[r2SCAN+SOC] LaRh2ZnIn2 (space group Cccm) (remark: doubtful: the cell and its end members may not have kept one structure): energy of mixing from LaRh2Zn3 and LaRh2In3 in the P6/mmm structure = 12.19 meV/atom